Calculated properties

crystal & space group & system & method & remark & surface energy γ [J/m^2] \\
\hline
WMo2Si6 & C222 & (001) surface, 19.9 Å film & DFT-PBE & - & 1.93 \\
(11-20)-oriented wurtzite aluminium phosphide surface & - & film thickness 5.8 Å & PBE+D3 & doubtful: it includes the strain energy of another functional's geometry & 1.07 \\